Lu2Ni4InSi3 (space group P-4m2); SevenNet-l3i5 (machine-learned potential); minimum optical phonon frequency ω$_{min}$ at the Γ point (imaginary modes negative): 62.28 1/cm
Ba$_2$CaRuSe$_6$ (space group No. 87), (001) in-plane biaxial strain of +1.2%; r2SCAN; net magnetic moment μ: 0.0 μ_B/atom
Hf$_2$ZrSe$_3$Te$_3$ (space group No. 156); r²SCAN+D3(BJ); theoretical density: 7.078 g/cm3; mean nearest-neighbour distance: 2.766 Å; lattice constant a: 3.844 Å; cell parameter along the c axis: 19.58 Å; mean bond length between the Zr site and its 6 nearest neighbours: 2.882 Å
Y$_3$Sc$_3$In$_2$N$_8$ (space group No. 10); HSE06; lattice constant a: 5.729 Å; b-axis length: 3.319 Å; cell parameter along the c axis: 10.94 Å; theoretical density: 6.011 g/cm3; mean nearest-neighbour distance: 2.316 Å; lattice angle β of the conventional cell: 99.10 °